{"formula": "reaction Rh(EtCp)(cod)* → Rh(EtCp)* + cod* on Rh(111) precovered with 5.7 CO per nm²", "case": "1.57 nm² cell, cod: 1,5-cyclooctadiene", "xc": "harmonic transition-state theory on RPBE//rev-vdW-DF2", "remark": "the barrier may be too high, as the path starts above the reactants' lowest state; any barrier to entering the layer is left out; DFT didn't follow the whole path; may be too fast, as any rise to the separated fragments isn't counted", "log10 γ (reaction probability per gas-phase collision with the surface, no blocking by the layer, 300 °C)": -26.3}
{"formula": "the reaction Mo(CH2CHCH2)Cp(CO)2* → Mo(CH2CCH2)Cp(CO)2* + H* on Mo(321) precovered with 10.8 O per nm²", "case": "1.67 nm² cell", "xc": "harmonic transition-state theory on rev-vdW-DF2", "remark": "this method missed its lab check on clean surfaces' barriers; may be too fast, as any rise to the separated fragments isn't counted", "log10 γ (reaction probability per gas-phase collision with the surface, no blocking by the layer, 300 °C)": -8.6}
{"formula": "surface step Ru(p-cymene)(1,3-chd)* → Ru(cyclo[C(CH(CH3)2)CHCHC(CH2)CHCH])(1,3-chd)* + H* on CO-precovered Ru(0001) (5.7 CO nm⁻²)", "case": "1.59 nm² cell, chd: 1,3-cyclohexadiene, cymene: p-cymene", "xc": "harmonic transition-state theory on rev-vdW-DF2", "remark": "this method missed its lab check on clean surfaces' barriers; any barrier to entering the layer is left out; may be too fast, as any rise to the separated fragments isn't counted", "log10 γ (reaction probability per gas-phase collision with the surface, no blocking by the layer, 300 °C)": 0.0}
{"formula": "CH3CH(CH3)OH* → CH3CH(CH2)OH* + H* on Ir(111) precovered with 2.9 PF3/nm²", "case": "in-plane cell area 1.03 nm²", "xc": "harmonic transition-state theory on r2SCAN+rVV10//rev-vdW-DF2", "remark": "the same calculation in rev-vdW-DF2 missed its lab check on clean surfaces' barriers; any barrier to entering the layer is left out; may be too fast, as any rise to the separated fragments isn't counted", "log10 γ (reaction probability per gas-phase collision with the surface, no blocking by the layer, 300 °C)": -0.3}